With r2SCAN meta-GGA, we obtain for SrPdSn2 in R-3m a product of resistivity and electron mean free path along the least favourable axis of 32.8 ×10⁻¹⁶ Ω m². With r2SCAN meta-GGA, we obtain for the Mg-Ru-Rh-In compound Mg3RuRh2In3 in P-62m, hexagonal a product of resistivity and electron mean free path along the least favourable axis of 19.5 ×10⁻¹⁶ Ω m². Calculations on Al3CuNiCoZr3 in P-6, hexagonal with r2SCAN meta-GGA yield a product of resistivity and electron mean free path along the least favourable axis of 171 ×10⁻¹⁶ Ω m². Calculations on the V-Co-Ir compound V3CoIr6 in P21/m, monoclinic with r2SCAN meta-GGA yield a product of resistivity and electron mean free path along the least favourable axis of 23.5 ×10⁻¹⁶ Ω m² and a degree of spin polarization of the current of -10 %. With r2SCAN meta-GGA, we obtain for TaAlGe in F222 a product of resistivity and electron mean free path along the least favourable axis of 17.2 ×10⁻¹⁶ Ω m². Calculations on zirconium gallium carbide (Zr5Ga2C3) in R-3m, rhombohedral with r2SCAN meta-GGA yield a product of resistivity and electron mean free path along the least favourable axis of 91.1 ×10⁻¹⁶ Ω m². Calculations on the Zr-Au-Zn compound ZrAu3Zn in C2/m, monoclinic with r2SCAN meta-GGA yield a product of resistivity and electron mean free path along the least favourable axis of 37.9 ×10⁻¹⁶ Ω m². Calculations on Sr4Pt3Si in Pmm2 with r2SCAN meta-GGA yield a product of resistivity and electron mean free path along the least favourable axis of 121 ×10⁻¹⁶ Ω m². With r2SCAN meta-GGA, we obtain for YBa3Sb2O9 in P-3m1, trigonal a product of resistivity and electron mean free path along the least favourable axis of 575 ×10⁻¹⁶ Ω m². With r2SCAN meta-GGA, we obtain for Y2NiPt in Pmc21 a product of resistivity and electron mean free path along the least favourable axis of 24.2 ×10⁻¹⁶ Ω m². With r2SCAN meta-GGA, we obtain for Ir3Sc3Ge2B in P-62m, hexagonal a product of resistivity and electron mean free path along the least favourable axis of 78.5 ×10⁻¹⁶ Ω m². Calculations on Mg6Ir2Zn in P42/mnm with r2SCAN meta-GGA yield a product of resistivity and electron mean free path along the least favourable axis of 25.1 ×10⁻¹⁶ Ω m².